DFT results

lanthanum yttrium oxide (LaYO₃) [P3̄m1] (2 + 2 superlattice) was studied in PBE0@PBE (remark: doubtful), where its computed Eg equals 6.45 eV.

Pb₂HfZrO₆ [P4mm] (2 + 2 superlattice) was studied in WC, where its computed Eg equals 2.11 eV.

A freestanding sheet of Bi₂Se₂Te (two layers, parallel, Se over Se) was studied in DFT-r2SCAN, where its computed Eg equals 1.29 eV.

Ga2NP [P3m1] was studied in r²SCAN+D3(BJ), where its computed Eg equals 0.00 eV.

Within DFT (LDA), VGeSe₄ [P3̄m1] (1 + 1 superlattice) is found to have a computed Eg of 0.00 eV.

Within DFT-PBEsol, rock-salt cesium bromide is found to have a computed Eg of 4.32 eV. In the lab, CsBr (CsCl type, Pm-3m) shows a band gap of 7.3 eV (mostly low-temperature values).

Within DFT-HSE06, LiScSeS [P3m1] (2 + 2 superlattice) is found to have a computed Eg of 1.76 eV.

Within MS2, Hf4CN3 [C2/m] is found to have a computed Eg of 0.00 eV.

ordered NbAs₀.₅P₀.₅ [Imm2] was studied in LDA (VWN), where its computed Eg equals 0.00 eV.

ordered KCl₀.₅I₀.₅ [R3̄m] was studied in GW (G0W0 from PBE), where its computed Eg equals 6.33 eV.

Within MS2, kesterite Cu2ZnSnSe4 [I-4] is found to have a computed Eg of 0.00 eV. In the lab, Cu2ZnSnSe4 (I-4) shows a band gap of 1.0 eV (direct).

Within r²SCAN+rVV10, Sn4SSeTe2 [Pm] is found to have a computed Eg of 0.62 eV.

Within HSE06@PBE, NaLiTaNbO₆ [R3] (1 + 1 superlattice) is found to have a computed Eg of 5.25 eV.

A sheet of InS was studied in DFT-HSE06, where its computed Eg equals 2.79 eV.

ordered Mg₀.₅Cd₀.₅S [I4̄2d] was studied in HSE06@PBE, where its computed Eg equals 3.19 eV.

Within DFT-PBEsol, GaAlNAs [P3m1] is found to have a computed Eg of 0.00 eV.